First-principles data

r2SCAN0 predicts that CdP$_2$Si in I-42d has a single-crystal elastic constant C33 of 117 GPa, a single-crystal elastic constant C44 of 61.6 GPa and a single-crystal elastic constant C66 of 57.7 GPa.

vdW-DF-cx predicts that cubic FeO$_4$V$_2$ has a single-crystal elastic constant C33 of 236 GPa, a single-crystal elastic constant C44 of 50.5 GPa and a single-crystal elastic constant C66 of 50.5 GPa.